[DFT-HSE06] WMo2Cr [P4mm]: density of electronic states g(E) within roughly 0.4 eV on either side of the Fermi level = 0.370 states/eV per atom
[DFT-r2SCAN] MgCd2Te3 [#156]: average volume per atom = 34.8 Å^3/atom
[DFT-PBEsol] ScVB4 [#191]: bulk elastic modulus = 244 GPa
[PET-OMAD-S (machine-learned potential)] AgHg2GaTe4 [I-42m]: ΔHf = -0.17 eV atom⁻¹